Computed values

HSE06 run on SnCuAu2 (space group R3m) finished: formation energy from the elements = -0.03 eV atom⁻¹
mBEEF run on Ir3Ca5O12 (space group P-62m), Ca-site Hf (HfCa) (7-fold site), site fraction 1/10 (remark: doubtful: the average over energy may be far from the value at the Fermi level itself, and can even change the other way) finished: average DOS within approximately ±0.4 eV of the Fermi level = 0.459 states/eV per atom
SevenNet-0 (machine-learned potential) run on RhNiAl2 (space group P4/mmm) finished: formation energy from the elements = -0.88 eV atom⁻¹
r2SCAN run on AlCoGe (space group P4/nmm), (100) face, slab thickness = 9.7 Å finished: average DOS within approximately ±0.2 eV of the Fermi level = 0.414 states/eV per atom, spin polarisation in the vicinity of the Fermi level = -12.59 %, maximum local spin moment = 0.213 Bohr magnetons
PBEsol run on In4SnMgS8 (space group R3m), neutral S vacancy defect (VS) (next to 4 In), 28-atom supercell, referenced to the pure elements finished: formation enthalpy = 1.80 eV
HSE06 run on Rh3Ti (space group Pm-3m), Ti-site Re (ReTi), site fraction 1/8 finished: average DOS within approximately ±0.4 eV of the Fermi level = 0.460 states/eV per atom
PBEsol run on Co3Rh (space group Pm-3m), Rh-site Cu (CuRh), site fraction 1/8 finished: a-axis length = 3.561 Å, ⟨dNN⟩ (dopant site, 12-fold coordination) = 2.489 Å, change in cell volume per atom = -0.725 %
PBEsol+U run on scheelite-type scandium orthovanadate (space group I4_1/a), (001) face, slab thickness = 5.3 Å finished: EA = 4.70 eV
HSE06 run on GaAl3N2P2 (space group Cm), (010) surface, 6.9 Å film finished: calculated bandgap = 2.39 eV
r2SCAN run on Au3PdCu2Ca6 (space group Cmmm) finished: S-wave velocity of the polycrystalline material = 1.856 km/s, θD from the mean sound velocity = 218.3 K
LDA run on CuPtCo (space group I4mm), (100) face, slab thickness = 6.7 Å finished: average DOS within approximately ±0.2 eV of the Fermi level = 1.150 states/eV per atom, spin polarisation in the vicinity of the Fermi level = -62.98 %, maximum local spin moment = 1.843 Bohr magnetons
MS0 run on inverse perovskite AlCe3C finished: average DOS within approximately ±0.4 eV of the Fermi level = 1.135 states/eV per atom, spin polarisation in the vicinity of the Fermi level = 44.25 %, maximum local spin moment = 0.688 Bohr magnetons